Computed values

| formula | symmetry | case | method | electronic density of states at the Fermi level N(E_F) [states/eV per atom] |
|---|---|---|---|---|
| CuBiH4 | Cmmm, no. 65 | at 4 GPa | LDA | 0.217 |